Calculated properties

Calculations on Ru3Mo [P4/mmm] (on the lattice of W3Mo) with DFT (PBEsol) yield an electronic density of states near the Fermi level (within about 0.2 eV) of 1.866 states/eV per atom, a C11 of 273.5 GPa, a C12 of 16.74 GPa, a C13 of 256.7 GPa, a C33 of 2.67 GPa and a C44 of 113.7 GPa.
With DFT (r2SCAN), we obtain for Zr (zirconium) [No. 225] an electronic density of states near the Fermi level (within about 0.2 eV) of 1.407 states/eV per atom, an average Fermi velocity of 5.006 10⁵ m/s, a G_Hill of 33.93 GPa, an aggregate Young's modulus Y (VRH) of 90.31 GPa, a C11 of 113.8 GPa and a C12 of 76.68 GPa. Measurements on Zr (P63/mmc) find a Young's modulus of 96.5 GPa (297 K, crystal bar). Measurements on Zr (hcp, P63/mmc) find a shear modulus of 35 GPa.
Calculations on NbC2 (niobium dicarbide) [No. 191] (lattice parameters set to NbB2 values) with DFT (PBEsol) yield an electronic density of states near the Fermi level (within about 0.2 eV) of 0.506 states/eV per atom, an average Fermi velocity of 7.617 10⁵ m/s, an unscreened plasma energy averaged over polarisation directions of 9.857 eV, a bare in-plane plasma frequency ωp,ab of 9.902 eV, a ħω_p,c of 9.769 eV and a (ρλ)_avg over directions of 4.344 10⁻¹⁶ Ω m².
With DFT (PBEsol), we obtain for lanthanum ruthenium silicide (LaRuSi) [No. 194] an electronic density of states near the Fermi level (within about 0.2 eV) of 0.712 states/eV per atom, an unscreened plasma energy averaged over polarisation directions of 4.234 eV, a bare in-plane plasma frequency ωp,ab of 4.335 eV, a ħω_p,c of 4.024 eV, a (ρλ)_avg over directions of 14.54 10⁻¹⁶ Ω m² and a ρλ perpendicular to the c-axis of 14.61 10⁻¹⁶ Ω m².
With DFT (r2SCAN), we obtain for CuAl2 (copper dialuminide) [No. 123] (lattice parameters set to IrAl2 values) an electronic density of states near the Fermi level (within about 0.2 eV) of 0.310 states/eV per atom, an average Fermi velocity of 10.33 10⁵ m/s, an unscreened plasma energy averaged over polarisation directions of 7.814 eV, a bare in-plane plasma frequency ωp,ab of 7.574 eV, a ħω_p,c of 8.272 eV and a (ρλ)_avg over directions of 9.514 10⁻¹⁶ Ω m².
With DFT (PBE), we obtain for TiWRuC [P63mc] an electronic density of states near the Fermi level (within about 0.2 eV) of 0.643 states/eV per atom.
With DFT (PBE), we obtain for D019 Ti3Sn [P63/mmc] an electronic density of states near the Fermi level (within about 0.2 eV) of 1.029 states/eV per atom.
With DFT (PBE), we obtain for niobium gallium carbide MAX phase [No. 194] an electronic density of states near the Fermi level (within about 0.2 eV) of 0.424 states/eV per atom.
With DFT (r2SCAN), we obtain for B2 RuAl [Pm-3m] (+1.6% uniaxial strain along [110], other dimensions held) an electronic density of states near the Fermi level (within about 0.2 eV) of 0.762 states/eV per atom, an average Fermi velocity of 5.738 10⁵ m/s, an unscreened plasma energy averaged over polarisation directions of 7.914 eV, a (ρλ)_avg over directions of 5.639 10⁻¹⁶ Ω m², an E_strain of 3.989 meV atom⁻¹ and a σ (uniaxial, tension positive) of 5.901 GPa.
Calculations on AgAl [P63/mmc] with DFT (PBE) yield an electronic density of states near the Fermi level (within about 0.2 eV) of 0.289 states/eV per atom and an average Fermi velocity of 9.589 10⁵ m/s.
With DFT (LDA), we obtain for silver copper silicide (AgCuSi) [No. 194] an electronic density of states near the Fermi level (within about 0.2 eV) of 0.312 states/eV per atom.
Calculations on Rh3Ag [P4/mmm] with DFT (PBEsol) yield an electronic density of states near the Fermi level (within about 0.2 eV) of 1.010 states/eV per atom, an average Fermi velocity of 4.011 10⁵ m/s, a G_Hill of 108.2 GPa, an aggregate Young's modulus Y (VRH) of 279.6 GPa, a C11 of 418.6 GPa and a C12 of 109.8 GPa.
Calculations on B11 AgTi with DFT (PBE) yield an electronic density of states near the Fermi level (within about 0.2 eV) of 0.481 states/eV per atom and an average Fermi velocity of 3.939 10⁵ m/s.
With AM05, we obtain for lithium copper germanide (LiCu2Ge) [No. 225] an electronic density of states near the Fermi level (within about 0.2 eV) of 0.228 states/eV per atom and an average Fermi velocity of 10.86 10⁵ m/s.
Calculations on AlB2-type zirconium diboride (at 10 GPa) with PBEsol+SOC yield an electronic density of states near the Fermi level (within about 0.2 eV) of 0.095 states/eV per atom.
Calculations on Pt2CuAl intermetallic [No. 123] with DFT (PBEsol) yield an electronic density of states near the Fermi level (within about 0.2 eV) of 0.186 states/eV per atom, a G_Hill of 95.05 GPa, an aggregate Young's modulus Y (VRH) of 249.9 GPa, a C11 of 336.9 GPa, a C12 of 157.7 GPa and a C13 of 188.0 GPa.
Calculations on beryllium copper sulfide (BeCu2S2) [No. 139] with DFT (PBEsol) yield an electronic density of states near the Fermi level (within about 0.2 eV) of 0.288 states/eV per atom.
Calculations on CMoNTa [No. 123] with DFT (LDA) yield an electronic density of states near the Fermi level (within about 0.2 eV) of 0.525 states/eV per atom and an average Fermi velocity of 6.498 10⁵ m/s.
Calculations on WTa2Pt intermetallic [No. 123] with DFT (LDA) yield an electronic density of states near the Fermi level (within about 0.2 eV) of 0.782 states/eV per atom and an average Fermi velocity of 4.069 10⁵ m/s.
With DFT (PBE), we obtain for rocksalt yttrium monoselenide an electronic density of states near the Fermi level (within about 0.2 eV) of 0.516 states/eV per atom, an average Fermi velocity of 8.149 10⁵ m/s, an unscreened plasma energy averaged over polarisation directions of 6.316 eV and a (ρλ)_avg over directions of 10.82 10⁻¹⁶ Ω m².
With AM05, we obtain for face-centered cubic palladium (at 4 GPa) an electronic density of states near the Fermi level (within about 0.2 eV) of 2.098 states/eV per atom, an average Fermi velocity of 3.029 10⁵ m/s, an unscreened plasma energy averaged over polarisation directions of 7.598 eV and a (ρλ)_avg over directions of 4.008 10⁻¹⁶ Ω m². Experiment gives Pd (Fm-3m) at ambient pressure a plasma energy of 5.67 eV (from infrared Drude fit, optical).
Calculations on Ru3Al [Fm-3m] with DFT (PBE) yield an electronic density of states near the Fermi level (within about 0.2 eV) of 0.919 states/eV per atom, an average Fermi velocity of 2.219 10⁵ m/s, a spin polarisation near the Fermi level of -9.49 % and a maximum spin magnetic moment on a single atom of 0.984 μB.
Calculations on ZnSe (zinc selenide) [No. 194] with DFT (LDA) (remark: doubtful) yield an electronic density of states near the Fermi level (within about 0.2 eV) of 0.113 states/eV per atom.
With DFT (PBEsol), we obtain for face-centered cubic platinum an electronic density of states near the Fermi level (within about 0.2 eV) of 1.784 states/eV per atom, an average Fermi velocity of 4.312 10⁵ m/s, an unscreened plasma energy averaged over polarisation directions of 8.883 eV and a (ρλ)_avg over directions of 3.454 10⁻¹⁶ Ω m². Experiment gives Pt (Fm-3m) a plasma energy of 5.15 eV (fcc, optical).
Calculations on white tin (tin) (at 2 GPa) with DFT (LDA) yield an electronic density of states near the Fermi level (within about 0.2 eV) of 0.457 states/eV per atom and an average Fermi velocity of 13.06 10⁵ m/s.
Calculations on ZrHf2C3 [P-3m1] with DFT (r2SCAN) yield an electronic density of states near the Fermi level (within about 0.2 eV) of 0.121 states/eV per atom.
With DFT (PBE), we obtain for Ca3GeN [No. 221] an electronic density of states near the Fermi level (within about 0.2 eV) of 0.760 states/eV per atom.
With DFT (LDA), we obtain for TiWMoNi intermetallic [No. 216] an electronic density of states near the Fermi level (within about 0.2 eV) of 1.222 states/eV per atom, an average Fermi velocity of 2.674 10⁵ m/s, a G_Hill of 74.90 GPa, an aggregate Young's modulus Y (VRH) of 204.2 GPa, a C11 of 312.6 GPa and a C12 of 216.0 GPa.
Calculations on CV2 [P-3m1] with LDA (VWN) yield an electronic density of states near the Fermi level (within about 0.2 eV) of 0.561 states/eV per atom and an average Fermi velocity of 2.206 10⁵ m/s.
With DFT (PBEsol), we obtain for Pd3Cu3Sn2 intermetallic [No. 187] (lattice parameters set to Ni3Cu3Sn2 values) an electronic density of states near the Fermi level (within about 0.2 eV) of 0.371 states/eV per atom.
Calculations on WRhCo2 intermetallic [No. 123] (lattice parameters set to TaRhCo2 values) with DFT (PBEsol) yield an electronic density of states near the Fermi level (within about 0.2 eV) of 0.658 states/eV per atom, an average Fermi velocity of 2.862 10⁵ m/s, a spin polarisation near the Fermi level of -10.62 % and a maximum spin magnetic moment on a single atom of 0.392 μB.
Calculations on LaIr2 intermetallic [No. 227] with DFT (r2SCAN) (remark: doubtful) yield an electronic density of states near the Fermi level (within about 0.2 eV) of 0.463 states/eV per atom.